Computed values

formula & space group & method & result \\
\hline
RbKTeO₄ & Ama2 & r²SCAN & abs(CQ) for K 1.36 MHz; highest NQR transition frequency for K 0.775 MHz; EFG Vzz (Te) 1.69 ×10²¹ V/m²; (Vxx − Vyy)/Vzz at the Te site 0.12 \\
MnTi₄Se₈ & F4̄3m & r²SCAN & Mn atomic magnetic moment μ(Mn) 4.16 μB; Ti atomic magnetic moment μ(Ti) 0.51 μB \\
MgMnRh₂C & P4/mmm & r²SCAN & avg. Im ε_inter for λ from 800 to 2500 nm 23 \\
K₃La₃USe₈ & R3̄m & r2SCAN+rVV10 shifted to the HSE06 gap & long-wavelength refractive index 2.11; electronic part of the relative permittivity (εel) 4.46; RI at 589 nm 2.20; static electronic birefringence 0.157; Δn at 589 nm 0.193; direct absorption onset at α = 1 μm⁻¹ 2.74 eV \\